formula & space group & system & functional & remark & result \\
\hline
Ir & No. 225 & free-standing 0.63 nm diameter [110] nanowire, periodic cell of 6 atoms, current parallel to the wire, at 300 K & PBEsol on rescaled r²SCAN geometries & not checked against measurements; the relaxation wasn't fully converged; functionals differ widely on its moments & G_ball 9.73 G₀; ballistic conductance per unit cross-sectional area 2.42 ×10¹⁵ S/m²; ballistic conductance per unit area normalised by its bulk value 1.18; conductivity relative to bulk at the same constant relaxation time 0.562 \\
HfO2 & No. 29 & Sn(i) migration, path: the lowest for long-range travel along one line, charge +4 & r²SCAN & depends on the cell's size; not checked against measurements & lowest principal value of the elastic dipole difference, saddle point minus orientation-averaged ground state (positive = expansive) -22.4 eV; intermediate principal component of the activation elastic dipole, saddle point minus orientation-averaged ground state (positive if it expands the crystal) -3.0 eV; largest principal value of the saddle-point elastic dipole tensor relative to the orientationally averaged ground-state dipole tensor (positive for lattice expansion) 17.4 eV \\
amorphous indium gallium zinc oxide with an atomic ratio of In:Ga:Zn = 3:1:2 & - & O atom (bonded to 2 In and 2 Zn; 3.02 Å from the defect) at an O vacancy holding one H (charge +1; as H on metal; the missing O was bonded to 3 In and 1 Zn; nearest metals Zn at 1.7 Å, In at 2.2 Å, In at 2.5 Å, In at 2.6 Å and In at 3.4 Å) & r²SCAN & not checked against measurements; a learned potential made the glass; includes a lasting rearrangement of the glass; without the cell's charged background, about 0.2 eV higher per unit of positive charge; with the core hole its sign may differ & O 1s BE shift (initial state only) vs. mean O BE of the defect-free film 0.26 eV; initial-state ΔBE(O 1s) vs. the same atom without the defect 0.16 eV \\
Cu & No. 225 & free-standing 1.86 nm thick (111) film, 9 layers of atoms, upper face decorated with ordered fluorine adatoms at an areal density of 9 nm⁻² & r²SCAN & this method missed its lab check on elements' work functions & (Φ_top + Φ_bottom)/2 5.74 eV \\
otherwise H-terminated Si(110) & - & band of the bend of SiH bonded to two Cl and Ge (the lower in wavenumber of 2 such; one mode per cell) at the reacting site after the step SiH2Cl2(g) → SiHCl2* + H* (at two bonded surface atoms (bare Ge and bare Ge)), slab model with a cell area of 1.3 nm² & rev-vdW-DF2 & the product may have lower forms & harmonic wavenumber 716 cm-1 \\
the gas-phase dissociation SiFI3 → SiI3 + F & - & - & CCSD(T)//ωB97X-D3(BJ) & not checked against measurements & BDE at 0 K 6.16 eV \\
solid In(C12H22N3)(Me)2 (C12H22N3 has SMILES CN(C)Cc1ccc(CNC(C)(C)C)[n-]1) & - & molecular solid, P21/c, 4 f.u. per primitive cell, assumed isostructural with the aluminum analogue & rev-vdW-DF2 & the real compound may be bridged, and far less volatile & mass per unit volume 1.431 g/cm³; unit-cell length along the unique axis 11.146 Å \\
amorphous In-Zn oxide (In:Zn = 1:1) & - & O atom (bonded to 3 In and 1 Zn; 3.48 Å from the defect) at interstitial H (charge +1; as a hydroxyl; nearest metals Zn at 2.2 Å, Zn at 2.4 Å, Zn at 2.5 Å, In at 2.6 Å and In at 2.7 Å) & LAK on r²SCAN geometries & such values missed their lab check; a learned potential made the glass; includes a lasting rearrangement of the glass & ¹⁷O quadrupolar coupling constant C_Q -2.24 MHz \\